compound & system & theory & phonon-limited electrical resistivity at 300 K [uOhm cm] & phonon-limited resistivity at 300 K along the most conductive direction (r2SCAN, with any spin-orbit correction) [uOhm cm] & maximum-to-minimum directional resistivity ratio from r2SCAN with any spin-orbit coupling correction & electron mean free path λ at 300 K (r2SCAN, with any SOC correction) [nm] & r2SCAN Drude scattering time τ of electrons at 300 K, including any SOC correction [fs] & ρ(300 K) for 8 nm × 8 nm wire (r2SCAN, SOC-corrected where applicable) [uOhm cm] \\
\hline
hexagonal rhenium diboride & spin-orbit: if heavy & the Boltzmann equation for a metal (on r²SCAN's electron-phonon coupling, with PBEsol's spin-orbit correction) & 6.17 & 2.98 & 4.45 & 17.4 & 21.3 & 5.9 \\